{"formula": "MnPtAgSn", "sg": "F-43m", "xc": "DFT-LDA", "atomic volume [Å³/atom]": 16.1}
{"formula": "BaMgS2", "sg": "R-3m", "case": "on the lattice of SrMgS2", "xc": "HSE06@PBE", "calculated Eg [eV]": 2.58}
{"formula": "SnSi3O8", "sg": "Fmm2", "xc": "GGA-PBE", "remark": "doubtful: it includes the strain energy of another functional's geometry", "formation energy per atom [eV/atom]": -2.38}
{"formula": "ordered In0.5Ga0.5S", "sg": "Pm", "xc": "PBE+D3(BJ)", "B0 [GPa]": 32}
{"formula": "In3P2As", "sg": "Pmm2", "xc": "DFT-LDA", "remark": "doubtful: it includes the strain energy of another functional's geometry", "formation energy per atom [eV/atom]": -0.21}
{"formula": "L12 NiPt3", "sg": "Pm-3m", "xc": "MACE-MPA-0 (machine-learned potential)", "isotropic shear modulus μ (Hill approximation) [GPa]": 75.51, "polycrystalline Young's modulus (Hill) [GPa]": 205.0, "elastic constant C11 [GPa]": 311.6, "elastic constant C12 [GPa]": 204.6, "elastic constant C44 [GPa]": 95.11, "polycrystalline Poisson's ratio ν (Hill average)": 0.358}
{"formula": "VMo2Si6", "sg": "Fmmm", "xc": "RPBE", "density of states within about 0.2 eV of the Fermi energy [states/eV per atom]": 0.354}
{"formula": "Ti2SSe3", "sg": "P-3m1", "case": "P-3m1 order with 25% unlike pairs", "xc": "vdW-DF-C09", "atomic volume [Å³/atom]": 20.2}
{"formula": "Ta2TiVC4", "sg": "P2/m", "xc": "PET-OMAD-S (machine-learned potential)", "remark": "without LO-TO splitting", "ω_max(Γ) [1/cm]": 728}
{"formula": "MoCrS4", "sg": "P-6m2", "case": "-1.2% biaxial strain in the (0001) plane", "xc": "PBE+D3(BJ)", "lowest Γ-point phonon frequency excluding acoustic modes (imaginary reported as negative) [1/cm]": 38.88}
{"formula": "TiV2NbO8", "sg": "Cmmm", "case": "+2.4% equibiaxial strain in (100)", "xc": "HSE", "magnetic moment per atom [μB/atom]": 0.25}
{"formula": "CdMnSe2", "sg": "Cm", "xc": "revTPSS", "max. atomic spin moment ms [μB]": 4.187}
{"formula": "GaP", "sg": "P63/mmc", "xc": "GGA-PBEsol", "remark": "doubtful: it includes the strain energy of another functional's geometry", "energy relative to zinc blende [meV/atom]": 380.1}
{"formula": "LuVMo2", "sg": "P2/m", "xc": "GGA-PBEsol", "density of states within about 0.2 eV of the Fermi energy [states/eV per atom]": 1.010, "avg. Fermi velocity vF [10⁵ m/s]": 3.655}
{"formula": "PdPtSTe", "sg": "Pmm2", "xc": "r²SCAN", "remark": "doubtful", "density of states within about 0.2 eV of the Fermi energy [states/eV per atom]": 0.106}
{"formula": "ScInO3", "sg": "R3c", "case": "+2.4% equibiaxial strain in (0001)", "xc": "GGA-PBEsol", "unit cell dimension a [Å]": 5.529, "c lattice constant [Å]": 14.07, "ρ [g/cc]": 5.558, "⟨dNN⟩ [Å]": 2.100, "shortest bond length from Sc to its first coordination sphere [Å]": 2.089, "maximum first-shell bond length around scandium [Å]": 2.200}